With the study of a defect (r2SCAN, against HSE06's band edges), we obtain for the Li_i defect in ilmenite-type zinc metagermanate [R-3] a defect formation energy E_f (EF at midgap, most favorable chemical potentials) of -0.05 eV and an energy to form the interstitial from its elemental reservoir at a mid-gap Fermi level of -2.55 eV.
With the study of a defect (r2SCAN, against HSE06's band edges), we obtain for the Pt_In defect in Ga3InN4 [Cm] a defect formation energy E_f (EF at midgap, most favorable chemical potentials) of 5.70 eV.
Calculations on interstitial Al in corundum-type Mg4Ta2O9 [P-3c1] with the study of a defect (r2SCAN, against HSE06's band edges) yield a defect formation energy E_f (EF at midgap, most favorable chemical potentials) of -0.72 eV and an energy to form the interstitial from its elemental reservoir at a mid-gap Fermi level of -2.33 eV.
With the study of a defect (r2SCAN, against HSE06's band edges), we obtain for the Cr_Al defect in aluminum nitride (AlN) a defect formation energy E_f (EF at midgap, most favorable chemical potentials) of 1.72 eV.
With the study of a defect (r2SCAN, against HSE06's band edges, with one trapped carrier's self-interaction removed), we obtain for the P_S defect in BeZn3S4 [R3m] a defect formation energy E_f (EF at midgap, most favorable chemical potentials) of 0.46 eV.
Calculations on the Na_i defect in weberite-type TaLa3O7 with the study of a defect (r2SCAN, against HSE06's band edges, with one trapped carrier's self-interaction removed) yield a defect formation energy E_f (EF at midgap, most favorable chemical potentials) of -1.06 eV and an energy to form the interstitial from its elemental reservoir at a mid-gap Fermi level of -1.17 eV.
Calculations on the As_i defect in Mo4Lu2O15 [P2_1/c] with the study of a defect (r2SCAN, against HSE06's band edges) yield a defect formation energy E_f (EF at midgap, most favorable chemical potentials) of 1.68 eV and an energy to form the interstitial from its elemental reservoir at a mid-gap Fermi level of 0.65 eV.
Calculations on the Na_i defect in LuAP perovskite with the study of a defect (r2SCAN, against HSE06's band edges, with one trapped carrier's self-interaction removed) yield a defect formation energy E_f (EF at midgap, most favorable chemical potentials) of 4.96 eV and an energy to form the interstitial from its elemental reservoir at a mid-gap Fermi level of 4.90 eV.
Calculations on the F_i defect in PdGe64 [R-3m] with the study of a defect (r2SCAN, against HSE06's band edges) yield a defect formation energy E_f (EF at midgap, most favorable chemical potentials) of 1.09 eV and an energy to form the interstitial from its elemental reservoir at a mid-gap Fermi level of -2.19 eV.
With the study of a defect (r2SCAN+rVV10, against HSE06's band edges), we obtain for the Be_In defect in CuAu-ordered AlInAs2 a defect formation energy E_f (EF at midgap, most favorable chemical potentials) of 0.08 eV.
Calculations on Pd on Al's site in ZnAlAsSe [R3m] with the study of a defect (r2SCAN, against HSE06's band edges) yield a defect formation energy E_f (EF at midgap, most favorable chemical potentials) of 2.63 eV.
With the study of a defect (r2SCAN, against HSE06's band edges, with one trapped carrier's self-interaction removed), we obtain for the Li_i defect in indium disilicate (In2Si2O7) [C2/m] a defect formation energy E_f (EF at midgap, most favorable chemical potentials) of -0.16 eV and an energy to form the interstitial from its elemental reservoir at a mid-gap Fermi level of -2.26 eV.
With the study of a defect (r2SCAN+rVV10, against HSE06's band edges), we obtain for the Bi_Ge defect in Ge4SeS3 [P-1] a defect formation energy E_f (EF at midgap, most favorable chemical potentials) of 0.71 eV.
Calculations on interstitial F in Cu2HgSnTe4 [I-42m] with the study of a defect (r2SCAN, against HSE06's band edges) yield a defect formation energy E_f (EF at midgap, most favorable chemical potentials) of 1.13 eV and an energy to form the interstitial from its elemental reservoir at a mid-gap Fermi level of -2.24 eV.
Calculations on the Li_Mg defect in MgPb2O5 [Cmcm] with the study of a defect (r2SCAN, against HSE06's band edges) yield a defect formation energy E_f (EF at midgap, most favorable chemical potentials) of -0.01 eV and a formation energy of the defect on its preferred site (Fermi level at midgap, most favourable chemical potentials) of -0.01 eV.
With the study of a defect (r2SCAN, against HSE06's band edges), we obtain for the Cu_Al defect in Al2Ag2SeS3 [C2] a defect formation energy E_f (EF at midgap, most favorable chemical potentials) of 1.02 eV.
Calculations on interstitial F in Al2SnO5 [Cmcm] with the study of a defect (r2SCAN, against HSE06's band edges, with one trapped carrier's self-interaction removed) yield a defect formation energy E_f (EF at midgap, most favorable chemical potentials) of 1.48 eV and an energy to form the interstitial from its elemental reservoir at a mid-gap Fermi level of -1.48 eV.
Calculations on the Fe_Cu defect in wurtzite-stannite HgCu2SiS4 with the study of a defect (r2SCAN, against HSE06's band edges) yield a defect formation energy E_f (EF at midgap, most favorable chemical potentials) of 0.72 eV.
Calculations on the Al_i defect in In2Cu2Te3S [C2] with the study of a defect (r2SCAN+rVV10, against HSE06's band edges) yield a defect formation energy E_f (EF at midgap, most favorable chemical potentials) of 3.30 eV and an energy to form the interstitial from its elemental reservoir at a mid-gap Fermi level of 1.54 eV.
With the study of a defect (r2SCAN, against HSE06's band edges), we obtain for the Co_B defect in c-boron nitride a defect formation energy E_f (EF at midgap, most favorable chemical potentials) of 5.29 eV.
With the study of a defect (r2SCAN+rVV10, against HSE06's band edges, with one trapped carrier's self-interaction removed), we obtain for the S_Se defect in diselenium pentoxide (Se2O5) [P2_1/c] a defect formation energy E_f (EF at midgap, most favorable chemical potentials) of -0.49 eV.
With the study of a defect (r2SCAN+rVV10, against HSE06's band edges, with one trapped carrier's self-interaction removed), we obtain for Sn on Ta's site in Ba3TaAs3O [Pnma] a defect formation energy E_f (EF at midgap, most favorable chemical potentials) of 1.01 eV and a formation energy of the defect on its preferred site (Fermi level at midgap, most favourable chemical potentials) of 1.01 eV.
With the study of a defect (r2SCAN+rVV10, against HSE06's band edges), we obtain for Ge on Se's site in Mg2TeSe [R3m] a defect formation energy E_f (EF at midgap, most favorable chemical potentials) of 2.40 eV.
With the study of a defect (r2SCAN+rVV10, against HSE06's band edges), we obtain for interstitial H in MgIn2SnAs4 [I-42m] a defect formation energy E_f (EF at midgap, most favorable chemical potentials) of 1.38 eV.